Calculations on a complex of Ti at the Hf position and the F interstitial (Ti_Hf–F_i) in baddeleyite-type HfO2 (q = -1) with DFT-r2SCAN (remark: such values missed their lab check, which had only other elements) yield an initial-state Hf 4f BE shift vs. pristine bulk (one atom, 2.2 Å from defect center) of 0.21 eV, an initial-state Hf 4f BE shift vs. pristine bulk (one atom, 2.3 Å from defect center) of 0.01 eV, an initial-state Hf 4f BE shift vs. pristine bulk (one atom, 3.7 Å from defect center) of -0.13 eV and an initial-state Hf 4f BE shift vs. pristine bulk (one atom, 5.3 Å from defect center) of -0.27 eV.
Calculations on the band of the antisymmetric deformation of CH3 bonded to Si (6 modes per cell) at the reacting site after the step SiMe3(NMe2) → SiMe3* + NMe2* on bare hexagonal La2O3(0001) (1.2 nm² cell) with rev-vdW-DF2 (remark: not checked against measurements; the product may have lower forms) yield an out-of-plane IR intensity per cell of 11 km/mol.